First-principles data

formula & space group & case & theory & rise of the phonon-limited resistivity with temperature at 300 K in r2SCAN, with any correction for spin-orbit coupling [% per K] \\
\hline
rhombohedral Th3PaC4 & R-3m & spin-orbit: if heavy & Ziman's formula (on r2SCAN's electron-phonon coupling, with PBEsol's spin-orbit correction) & 0.419 \\